Calculated properties

LAK ΔSCF on r2SCAN geometries gives an O atom (neighbours Ga at 1.90 Å (which has 4 O), Ga at 2.06 Å (5 O), In at 2.17 Å (5 O), In at 2.27 Å (5 O); 3.26 Å from the defect) at an O vacancy (charge +2; the missing O was bonded to 1 In, 1 Ga and 2 Zn; nearest metals Zn at 2.1 Å, Zn at 2.2 Å, Ga at 2.2 Å, In at 2.3 Å and Ga at 2.9 Å) in amorphous InGaZnO4 (cooled at 3 K/ps) (remark: not checked against measurements; a learned potential made the glass; without the cell's charged background, about 0.2 eV higher per unit of positive charge) an O 1s core-level binding energy shift relative to the O average in the defect-free film of 0.53 eV. PBEsol on rescaled r2SCAN geometries gives a free-standing 0.45 nm diameter [100] nanowire of TiAl in P4/mmm (indices of the four-atom cell, 4 atoms per repeat, as Al2Ti2) a max. site magnetic moment of 0.80 μB, a minimum local magnetic moment (negative if antiparallel to the largest) of -0.03 μB and a sum of local magnetic moments per 4-atom cell of 1.54 μB. ωB97X-D3(BJ) gives the reactant complex of the gas-phase ligand exchange Ru(MeCp)2 + AlH3 → RuH(MeCp) + AlH2(MeCp) (singlet) a Ru–C separation for the bond that undergoes scission in the reaction of 2.15 Å, a Mayer bond order of the Ru–C bond broken in the reaction of 2.31, an Al–H separation for the bond that undergoes scission in the reaction of 1.59 Å, a Mayer bond order of the Al–H bond broken in the reaction of 0.95, a ruthenium–hydrogen distance for the bond that the reaction forms of 4.66 Å and a MBO(Ru–H) for the bond formed during the reaction of 0.00. ωB97M-V//ωB97X-D3(BJ) predicts that the gas-phase dissociative electron attachment e⁻ + TiF(NH3) → Ti(NH3) + F⁻ (remark: not checked against measurements; a ground state's spin is unsure) has a 0 K thermochemical limit for the reaction of 2.66 eV. RPBE//rev-vdW-DF2 predicts that the reaction Rh(acac)(cod)* + O* → Rh(CH3C(O)CHC(CH2)O)(cod)* + OH* on Rh(111) (acac: acetylacetonate, cod: 1,5-cyclooctadiene) (remark: this method puts whole depositions too far uphill) has a reaction energy with each species adsorbed separately of 0.12 eV. ωB97M(2)//PBE0-D3(BJ) predicts that the gas-phase reaction [MoCp(CO)3]2 → 2 MoCp(CO)3 (remark: not checked against measurements) has a ΔH_diss at 298 K of 202.7 kJ/mol. r²SCAN gives the Σ41 (540)[001] symmetric tilt grain boundary in diamond-cubic Si (remark: may depend on the cell's size) a radius of the largest empty sphere, measured to the nearest atom center of 2.55 Å. B3LYP-D4/C-PCM with no outer waters predicts that [Zn(C₃H₄N₂)₂(H₂O)₄]2+ in water (octahedral, singlet, ligand bound by 2 ring N, protonated at ring N ×2; ligand, in any protonation state: pyrazole) has an O–H bond length of the H with the most positive partial charge of 0.971 Å, an E_ZPE of 639.8 kJ/mol and a coordination number of zinc of 6. scalar-relativistic PBE0 gives an isolated pair of neutral Cd and Ba atoms (lowest electronic state found, relative to the separate atoms) (remark: not checked against measurements) an interaction energy at a separation of 1.4 Å of 57.56 eV, an interaction energy at a separation of 1.5 Å of 40.16 eV, an interaction energy at a separation of 1.6 Å of 28.37 eV, an interaction energy at a separation of 1.8 Å of 14.64 eV, an interaction energy at a separation of 2 Å of 7.871 eV and an interaction energy at a separation of 2.2 Å of 4.396 eV. CCSD(T)//ωB97X-D3(BJ) gives the gas-phase ion-pair formation e⁻ + BMe(NEtMe) → B(NEtMe)⁺ + CH3⁻ + e⁻ (remark: not checked against measurements) a 0 K thermochemical limit for the reaction of 10.90 eV. LAK with a full core hole on r2SCAN geometries gives an O atom (neighbours In at 2.16 Å (which has 6 O), In at 2.17 Å (6 O), In at 2.25 Å (5 O), In at 2.45 Å (6 O)) in amorphous In-Ga-Zn oxide (In:Ga:Zn = 4:1:1) (defect-free, quenched sample 3, 1 eV broadening, energy scale calibrated to ZnO's measured peak) (remark: such values missed their lab check; a learned potential made the glass) an oxygen K-edge XAS onset (0.25 Mb cross-section threshold) of 531.23 eV, an O K-edge XAS centroid (528–548 eV) of 537.99 eV, an O K-edge NEXAFS peak position (1st of 3) of 533.0 eV, a photon energy of O K-edge absorption peak 2 of 3 of 538.4 eV and an E_peak (O K-edge absorption, peak 3 of 3) of 544.8 eV. rev-vdW-DF2 predicts that solid HgI2 (molecular crystal, space group Cmc21, 2 formula units per primitive cell) (remark: this method missed its lab check on differences between like compounds; probably too high, as the crystal has no thermal expansion or disorder) has a S_gas − S_solid at 298 K and 1 bar of 148 J/(mol K). r2SCAN+rVV10 gives single Ni atom on a pristine 2D GaS sheet, one monolayer thick and freestanding (remark: not checked against measurements; a trap on the path costs more to leave) a permeation barrier across the sheet, referenced to the landing site of 0.85 eV. scalar-relativistic ωB97M-V gives the cadmium–osmium neutral-atom pair in isolation (lowest state found, referenced to the free atoms) (remark: not checked against measurements) an interaction energy at a separation of 0.9 Å of 439.9 eV and an interaction energy at a separation of 1 Å of 273.9 eV. GGA-PBEsol predicts that the band of the bend of OH bonded to three In (the lower in wavenumber of 2 such; 3 modes per cell) on bixbyite In₂O₃(111) hydroxylated to 3.4 bridging OH groups per nm² (slab model with a cell area of 1.8 nm²) (remark: not checked against measurements; rough, from few k-points) has a sum of the two in-plane components of the infrared intensity per cell of 490 km/mol. r2SCAN on r2SCAN+rVV10 geometries gives V_O at the 180° (010) domain wall in orthorhombic Pca2_1 HfO₂ (with the tetragonal pattern kept and the polar layers in register, at -1% biaxial strain across the polar axis, charge +2, defect at (0.25, 0.25, 0.25) of the non-polar parent's cell, 4-fold O site, one defect per 53 Å² of wall, wall moving with oxygen staying in its cation tetrahedron) (remark: not checked against measurements; the wall slides freely from some places; uncorrected for its images' field, which can attract the wall) a highest overall energy barrier for domain-wall motion past the defect in the easier direction of 1.045 eV and an overall energy barrier for the domain wall to pass the defect, harder direction of 1.045 eV. DD-PBE0 gives the O-site Cl dopant in amorphous InGaZnO (In/Ga/Zn = 2/1/1) (at an O site with original bond lengths of 1.83 and 1.84 Å (Ga–O) and 2.03 Å (Zn–O)) (remark: a learned potential made the glass; not checked against measurements; one site in one model) a (+/-) CTL below the CBM of -0.48 eV. HSE06-D3(BJ)//r2SCAN+rVV10 predicts that the etch step *In + *PH + HF(g) + NH3(g) → *In-F + *PH-H + NH3(g) (HF splitting its H-F bond over In and PH, with NH3 as the proton's relay) on InP(100)-(2×2), ending in P dimers with one H each (1.39 nm² cell) (remark: not checked against measurements) has a combined adsorption energy of the two reactant molecules before reaction (negative = exothermic) of -1.15 eV, an energy of reaction between the separated reactants and the separated products of -0.35 eV, an energy of the adsorbed product state with respect to the separated reactants of -0.65 eV and a desorption energy (E_des) of the gas-phase product of 0.30 eV. optB88-vdW//rev-vdW-DF2 gives the reaction 6 Al(CH3CH(CH2)CH3)3(g) + Ru(C6H6)(chd)(g) → RuAl6(s) + chd(g) + C6H6(g) + 17/2 CH3CH(CH3)CH3(g) + 19/2 CH3C(CH2)CH3(g) + 1/2 H2(g) (chd: 1,3-cyclohexadiene) (remark: this method missed its lab check, putting depositions too far uphill) a reaction energy without zero-point or thermal corrections of -1.55 eV, a reaction free energy ΔG(T = 200 °C, pi = 1 bar for each gas) of -11.84 eV, a reaction free energy ΔG(T = 300 °C, pi = 1 bar for each gas) of -13.85 eV and a reaction free energy ΔG(T = 400 °C, pi = 1 bar for each gas) of -15.83 eV. r2SCAN+rVV10 predicts that Ag adatom on freestanding h-BN monolayer with one B vacancy and 3 O substituents on its rim (remark: this method missed its lab check) has an E_ads at the most favorable site, referenced to the isolated atom, positive for binding of 0.41 eV, a saddle-point energy for passing through, measured from the free-atom limit of 3.20 eV, an energy of the Ag atom at its global minimum site, bulk Ag as reference of 2.76 eV, an energy relative to bulk Ag at the transition state for passing through of 6.37 eV, an energy change from an adatom on the pristine sheet to the most stable site of -0.11 eV and a ΔETS for passing through the sheet (ref. adatom on pristine sheet) of 3.50 eV. optB88-vdW//r2SCAN+rVV10 predicts that the reaction O-H* + Hf(NMe2)4 → O-Hf(NMe2)3* + HNMe2 (Hf(NMe2)4 = tetrakis(dimethylamido)hafnium) at a full inhibitor layer of butylphosphonic acid (bound by BuPO3H2 + OH* → PC4H10O3* + H2O; 4.5 per nm²), less one molecule per cell, on hydroxylated ZrO₂(1̄11) in the monoclinic phase, with 4.5 bridging OH/nm² (1.33 nm² periodic slab model) (remark: not checked against measurements; the reference layer relaxed to a lower form; the separated products may be too high) has an E(separated products) − E(separated reactants) of 0.65 eV. r2SCAN-D4//ωB97X-D3(BJ) predicts that gaseous IrHF (name: fluorohydridoiridium) (remark: not checked against measurements; a ground state's spin is unsure) has a vertical IP of 9.44 eV, an adiabatic IP of 9.30 eV and an adiabatic electron affinity of 2.59 eV. TASK gives oxygen-vacancy–nitrogen complex near the interface of an amorphous HfO₂ film on amorphous In₃GaZn₂O₈ (depth in a-In₃GaZn₂O₈ = 6.4 Å, relative to interface 1) (remark: one site in one model; shallow levels aren't counted; includes a wider rearrangement of the stack) a stable charge state at the a-In₃GaZn₂O₈ VBM of 3 e and a stable charge state at the CBM of amorphous In₃GaZn₂O₈ of -1 e. r2SCAN+rVV10 gives the reaction O-H* + SiMe3(NMe2) → O-SiMe3* + HNMe2 (first ligand exchange) on hydroxylated MgO(111), 13.1 bridging OH/nm² (0.91 nm² simulation cell) (remark: other bonds change too; the saddle covers only part of the step) a ZPE(TS) − ZPE(adsorbed state) of -0.02 eV and a change in the transition-state energy on including ZPE, versus separated reactants of -0.02 eV. TASK on r2SCAN+rVV10 geometries gives 2H-WS₂ (P63/mmc) with a substitutional Ta_W density of 5.7×10²⁰ cm⁻³ (3.12% of the W sublattice) (periodically doped bulk layered solid, neutral dopants, cell held at the pristine r2SCAN+rVV10 size and shape, no spin-orbit interaction) (remark: the same calculation in HSE06 missed its lab check) a rigid-band m*_opt of the dopant-free host at matched hole concentration of 0.740 m0 and an unscreened ħω_p (undoped host, rigid bands, same hole concentration) of 1.04 eV. scalar-relativistic r2SCAN gives the selenium–bismuth neutral-atom pair in isolation (lowest state identified, atoms colliding head-on, vs. initial relative kinetic energy) (remark: not checked against measurements) a r_min(E = 300 eV) of 0.960 Å, a r_min(E = 1000 eV) of 0.712 Å and a r_min(E = 3000 eV) of 0.518 Å. ωB97M-V//ωB97X-D3(BJ) gives gaseous Te(NH2)(NEtMe) (name: amido(ethylmethylamido)tellurium) (remark: not checked against measurements; the ion is at best metastable) an adiabatic IP of 7.15 eV. HSE gives H interstitial in 1:1:2 (In:Ga:Zn) amorphous In-Ga-Zn oxide (sample #4 (162 atoms), Fermi level at the CBM, relative to ½H₂) (remark: a learned potential made the glass; not checked against measurements; includes a lasting rearrangement of the glass) a most-stable-site formation energy (charge -1, OH plus two adjacent trapped electrons) of -0.40 eV. r2SCAN+rVV10 gives the reaction C3H10NSi* + H2 → C3H11NSi + H* at a full inhibitor layer of hexamethyldisilazane (bound by SiMe3(NHSiMe3) → SiC3H10N* + SiC3H9*; 1.3 per nm²) on bare Mo(110) (1.54 nm² cell) (remark: this method missed its lab check on layers' densities and losses) a reaction energy before product desorption, relative to the separated reactants of -0.50 eV, an E(separated products) − E(separated reactants) of 0.77 eV and a product desorption energy of 1.27 eV. a collision-limit estimate on CCSD(T)//PBE0-D3(BJ) gives the gas-phase reaction [ZnH(vinyl)]2 → 2 ZnH(vinyl) (remark: not checked against measurements) a log10 of an upper bound on the high-pressure rate constant in s⁻¹ at 200 °C of 12.4. LAK on r2SCAN geometries predicts that an O atom (bonded to 3 In; 2.66 Å from the defect) at an O vacancy (charge 0; the missing O was bonded to 2 In and 1 Ga; nearest metals Ga at 1.6 Å, In at 2.0 Å, In at 2.6 Å, In at 2.9 Å and In at 3.7 Å) in amorphous In-Ga oxide (In:Ga = 3:1) (remark: such values missed their lab check; a learned potential made the glass) has a ¹⁷O NMR quadrupolar coupling parameter C_Q of 3.42 MHz. harmonic transition-state theory on r2SCAN+rVV10//rev-vdW-DF2 predicts that the reaction Mo((CH3)3CN)2(N(CH3)2)2* → Mo((CH3)3CN)2(N(CH3)2)* + N(CH3)2* on Si-terminated tetragonal MoSi2(112) (remark: the same calculation in rev-vdW-DF2 missed its lab check on barriers; the saddle has no imaginary mode on a rigid slab; the barrier may be too low, as DFT didn't follow the whole path) has a log10 of the forward rate constant in s⁻¹ at 200 °C of 9.3, a log10 of the forward rate constant in s⁻¹ at 300 °C of 9.9, a log10 of the forward rate constant in s⁻¹ at 400 °C of 10.4, a log10 of the reverse reaction rate per site in s⁻¹ at unit coverages and 300 °C of -5.1 and a log10 of the probability of reaction per surface impingement from the gas at 300 °C of 0.0.